First-principles data

Calculations on vapor-phase SiCl2 insertion into a bond of Ga(CH3)3 producing Ga(SiCl2CH3)(CH3)2 with ωB97X-D3(BJ) yield an entropy change of the reaction at 298 K and 1 bar of -152.1 J/(mol K) and a zero-point energy correction to the reaction enthalpy of 8.7 kJ mol⁻¹.
Calculations on tetrakis(dimethylamido)hafnium adsorbed on a full inhibitor layer of dichlorodimethylsilane (bound by SiMe2Cl2 + H* → SiC2H6Cl* + HCl; 2.6 per nm²) on amorphous Si3N4 with 4.3×10¹⁴ cm⁻² NH2 and 4.3×10¹⁴ cm⁻² NH (A = 1.16 nm² per cell) with transition-state theory on r2SCAN+rVV10 (remark: not checked against measurements; one patch of a glass that a learned potential made; the slab has a lower form; with estimated vibrations) yield a molecular desorption activation energy from the local Arrhenius slope at 250 °C of 0.65 eV, a lg(A/s⁻¹) for desorption of the undissociated molecule, T = 250 °C of 19.1, a lg(k_des/s⁻¹), molecular desorption, T = 150 °C of 11.3 and a lg(k_des/s⁻¹), molecular desorption, T = 250 °C of 12.8.
Calculations on polar orthorhombic (Pca21) Hf0.5Zr0.5O2 with Ti on 6.25% of the cation sites ((111) film at +2% biaxial strain, one quasi-random Hf15Zr15Ti2O64 cell, single domain, axis 1 the long one and 3 along the polarization as counted from fluorite) with r2SCAN+rVV10 (remark: not checked against measurements) yield a second-order elastic constant C44 of 82 GPa, a second-order elastic constant C55 of 57 GPa and a second-order elastic constant C66 of 106 GPa.
Calculations on monoclinic ZrO2 (P21/c) with compensating vacancies on 1.56% of the O sites and 6.25 cat.% Al successively filling adjacent cation planes perpendicular to the b axis of the polar phase (Zr30Al2O63 periodic cell, no epitaxial constraint, relaxed lattice) with DFT-LDA (remark: not checked against measurements) yield a mean optical dielectric constant of 5.16.
Calculations on F⁻-induced Ga–O bond scission in the Ga2O3 model cluster Ga(OH)2(H2O)-OGa(OH)2(H2O) in water (explicit solvation by 3 further H2O, 1 mol dm⁻³ etchant, mechanism in which the metal first coordinates the new ligand) with LC-ωPBE-D3(BJ)/SMD//B3LYP-D4 (remark: this method missed its lab check; the change with temperature is unreliable; the metal has fewer neighbors than in many solids, so may react far more easily than its film; the metal may hold too few waters; ωB97M-V's barriers on metals are below measured ones; forms with a further bridge, which can be much lower, were left out) yield a log10(k_Eyring/s⁻¹) per bond at 80 °C with 1 mol/L etchant of 5.1.
Calculations on the (Ti(Ga)–V(Ga)) defect complex in monoclinic Ga2O3 (charge 0, spin 1, on the Ga site with 4 O at a mean 1.84 Å and the Ga site with 4 O at a mean 1.84 Å, about C2h symmetry, nucleus: O with 2 Ga at 1.98 Å, with the most spin, mean of 2 alike) with PBEsol on HSE06 geometries yield an isotropic part of the ¹⁷O hyperfine tensor of -13.2 MHz, a ¹⁷O anisotropic HFCC A_aniso (A∥ = A_iso + 2A_aniso) of -56.8 MHz, a ¹⁷O CQ of -11.4 MHz and a Voronoi spin population of the atom of 0.789 electrons.
Calculations on the reaction O-SiH2(NHtBu)* + H → O-SiH2* + tBuNH2 (ligand's removal by a hydrogen atom; following O-H* + SiH2(NHtBu)2 → O-SiH2(NHtBu)* + tBuNH2; the grafted Si is bonded to one O of the surface) on α-cristobalite SiO2(101) with 4.9 Q3 silanols (single Si-OH) per nm² (A = 1.63 nm² per surface cell) with HSE06-D3(BJ)//r2SCAN+rVV10 (remark: not checked against measurements; the saddle covers only part of the step) yield an activation barrier relative to the adsorbed state of 0.47 eV, an apparent activation energy (TS relative to the separated reactants) of 0.44 eV, a reverse reaction barrier relative to the adsorbed product state of 0.10 eV and an overall activation energy, largest rise from any state to a later one, with desorption included of 0.57 eV.
Calculations on gaseous Si3H8 (name: trisilane) with ωB97X-D3(BJ) yield a ZPE correction of 1.826 eV.
Calculations on the W(i) defect in diamond cubic Si [Fd-3m] with HSE yield a nearest-neighbour W–Si distance, charge state +1 of 2.40 Å and a nearest-neighbour W–Si distance, charge state 0 of 2.41 Å.
Calculations on Ag on Pt's site in free-standing monolayer 1T-PtS2 with HSE (remark: such values missed their lab check) yield a trap level Et − Ev (1+/0) of 0.34 eV, a donor ionization energy (1+/0) of 2.35 eV, a (+1/0) transition level referenced to vacuum of -6.68 eV, an acceptor ionization energy (0/1-) of 1.58 eV, a trap depth Ec − Et (0/1-) of 1.11 eV and a (0/-1) transition level referenced to vacuum of -5.44 eV.
With ωB97M(2)//PBE0-D3(BJ), we obtain for the gas-phase reaction Zr(tBu)(NMe2)3 → ZrH(NMe2)3 + Me2C=CH2 (remark: not checked against measurements) a reaction enthalpy at 298 K of 88.6 kJ mol⁻¹.
Calculations on an O atom (neighbours Ga at 1.90 Å (which has 4 O), Zn at 2.11 Å (4 O), In at 2.25 Å (5 O), In at 2.26 Å (6 O); 2.52 Å from the defect) at an O vacancy holding one H (charge -1; as H on metal; the missing O was bonded to 2 In, 1 Ga and 1 Zn; nearest metals Zn at 1.9 Å, Ga at 2.0 Å, In at 2.1 Å, In at 2.4 Å and Ga at 3.4 Å) in amorphous oxide with a metal composition of In:Ga:Zn = 3:1:2 with HSE06 on r2SCAN geometries (remark: such values missed their lab check; a learned potential made the glass; it may ionize in a larger cell; metals trap two of the electrons, and in HSE06 such forms are almost never as stable as charge +1) yield a ¹⁷O C_Q of 1.42 MHz and a quadrupolar asymmetry of 0.89.
With HSE06 on r2SCAN geometries, we obtain for interstitial H at the threading edge (a-type) dislocation in SiC [P63mc] (4H polytype, Burgers vector 1/3⟨11-20⟩, line along [0001], glide plane (1-100), lowest core structure found, one defect per 10.1 Å of line) (remark: not checked against measurements) an equilibrium charge state q at the dislocation core for EF = E_VBM + Eg/2 of -1 e, a thermodynamically stable defect charge state in bulk, midgap Fermi level of 1 e, a +1/0 charge-state transition energy at the dislocation core, referenced to the bulk valence band edge of 1.20 eV, a 0/-1 charge-state transition energy at the dislocation core, referenced to the bulk valence band edge of 1.56 eV and a charge transition level ε(+1/-1) in the bulk, relative to the VBM of 1.78 eV.
With RPBE ΔSCF on r2SCAN+rVV10 geometries, we obtain for a C atom (bonded to 2 H and 2 C; C-C 1.52 Å) of intact adsorbed BuSH on Mo(110), with half a layer of O in threefold hollows (2×1) (coverage 0.89 per nm²) (remark: not checked against measurements; at best metastable, as a reacted form is lower; the hole is probably overscreened in this small cell) a core-level C 1s binding-energy shift (relative to C bonded to 2 H and 2 C in gaseous BuSH, 1.52 and 1.53 Å from its heavy neighbours, after adding the adsorbate-free surface's work function) of -0.72 eV.
With RPBE on rescaled r2SCAN geometries, we obtain for an unsupported nanowire of diameter 1.18 nm with its axis along [111], made of PtAl [P213] (modeled as a periodic Al32Pt32 cell of 64 atoms) (remark: this method missed its lab check on elements' work functions) a Φ of 4.52 eV.
With rev-vdW-DF2//r2SCAN+rVV10, we obtain for the reaction Mo(cht)(CO)3 → Mo(cht)(CO)2* + CO (Mo(cht)(CO)3 = tricarbonyl(cycloheptatriene)molybdenum) at a full inhibitor layer of acetylacetone (enol) (bound by Hacac + OH* → C5H7O2* + H2O; 3.6 per nm²), less one molecule per cell, on a-Al2O3 slab with 7.2 surface OH per nm² (A = 1.11 nm² per cell) (remark: not checked against measurements; one patch of a glass that a learned potential made; the slab has a lower form) an energy of the adsorbed products relative to the separated reactants of 2.26 eV and a net reaction energy with reactants and products at infinite separation of 1.98 eV.
Calculations on the initial uptake of tricarbonyl(1,3-cyclohexadiene)ruthenium with no inhibitor on bare Ru(0001) as against amorphous Al2O3 with 7.2 × 10¹⁴ OH/cm² (precursor supplied at 10 Pa) with transition-state theory on optB88-vdW//r2SCAN+rVV10 (no better than guessing on published processes) (remark: r2SCAN+rVV10 missed its lab check on sticking probabilities; first steps on ideal surfaces, not a film's selectivity; one patch of a glass that a learned potential made; the slab has a lower form; this approach missed its lab check on selectivity; uptake on Ru(0001) may be too high) yield a log10 of the relative uptake rate on Ru(0001) versus Al2O3 at 150 °C of 10.4, a log10 of the relative uptake rate on Ru(0001) versus Al2O3 at 250 °C of 9.4 and a log10 of the relative uptake rate on Ru(0001) versus Al2O3 at 350 °C of 8.6.
With r2SCAN + defect scattering theory, we obtain for Cl on Al's site in Al8Mo3 [C2/m] (the 4i Al site whose nearest neighbor is Mo at 2.55 Å, cell with β = 101°) (remark: not checked against measurements; only the initial slope, as a whole at.% may add far less; may not be converged with the cell's size) an average residual resistivity per at.% over crystal directions, dilute limit of 410 μΩ cm per at.%, a dilute-limit defect resistivity per at.% for current along a of 244 μΩ cm per at.%, a specific residual resistivity along the b axis (dilute limit) of 459 μΩ cm per at.% and a dilute-limit defect resistivity per at.% for current along c of 506 μΩ cm per at.%.
With CCSD(T)//PBE0-D3(BJ), we obtain for the gas-phase reaction InMe2(OtBu) → InMe(OtBu) + Me (remark: not checked against measurements) a bond dissociation energy at 298 K (as an enthalpy) of 258.3 kJ mol⁻¹.
Calculations on the band of the O-H stretch of weakly hydrogen-bonded OH bonded to two Hf (one mode per cell) at the reacting site after the step O-H* + HfI4 → O-HfI3* + HI on hydroxylated (-111)-oriented monoclinic HfO2 surface with 2.3 × 10¹⁴ terminal and 2.3 × 10¹⁴ bridging OH per cm² (in-plane cell area of 1.3 nm²) with r2SCAN+rVV10 (remark: not checked against measurements; the product may have lower forms) yield an integrated IR absorption intensity per cell, polarised along the surface normal of 2.1 km/mol.
Calculations on an ordered monolayer of the phosphonic acid C4H11O3P (R-PO(OH)2 → RPO3H* + ½ H2, R = butyl) on clean Cu(111) (5.21 × 10¹⁴ molecules/cm², 2 per cell) with rev-vdW-DF2 (remark: this kind of calculation missed its lab check; such tilts were far too large) yield a mean tilt angle θ of the tails relative to the surface normal of 26 °.
With RPBE, we obtain for Pt ad-cluster of 5 atoms on Ag(111) (non-reacted adsorption configuration) (remark: the same calculation in r2SCAN+rVV10 missed its lab check; a larger cell may hold a lower, longer shape; rests on an intact structure that is metastable against reacting with the surface) an energy of the heaped or upright form less the flat-lying form of 0.78 eV.
With r2SCAN+rVV10, we obtain for an O vacancy close to the interface of a HfO2/SiO2 gate stack on Si0.75Ge0.25(001) biaxially strained to match Si (0.3 Å into the Si0.75Ge0.25 from interface 1, the upper (001) face of Si0.75Ge0.25 against SiO2, total charge 0, reaction: among the atoms of Si-Si + HCl, a step that breaks Si-Si and O-H and forms Si-H and Si-H) (remark: one path at one site in one model; a more direct path may be much lower; not checked against measurements) a forward activation energy of 1.83 eV.
Calculations on the reaction O-H* + Ru(EtCp)2 → O-Ru(EtCp)* + EtCpH (Ru(EtCp)2 = bis(ethylcyclopentadienyl)ruthenium) on a-TiO2 slab with 4.1 surface OH per nm² (1.46 nm² surface unit cell, gas-phase pressure of 10 Pa) with transition-state theory on rev-vdW-DF2//r2SCAN+rVV10 (remark: this method missed its lab check on sticking probabilities; one patch of a glass that a learned potential made) yield a common logarithm of the net per-site reaction rate in s⁻¹ at 150 °C, competition from other reactions ignored of -10.0, a common logarithm of the net per-site reaction rate in s⁻¹ at 250 °C, competition from other reactions ignored of -7.5, a common logarithm of the net per-site reaction rate in s⁻¹ at 350 °C, competition from other reactions ignored of -6.1 and a common logarithm of the net per-site reaction rate in s⁻¹ at 450 °C, competition from other reactions ignored of -5.3.